We ran PET-OMat-S (machine-learned potential) on AlBN2 [P-4m2, no. 115] (remark: doubtful: the cell and its end members may not have kept one structure) and found that its enthalpy of mixing ΔH_mix from the F-43m end members BN and AlN is 342.0 meV atom⁻¹.
When AlB3N4 [P-43m, no. 215] is calculated with PW91, the enthalpy of mixing ΔH_mix from the F-43m end members BN and AlN is 299.7 meV atom⁻¹.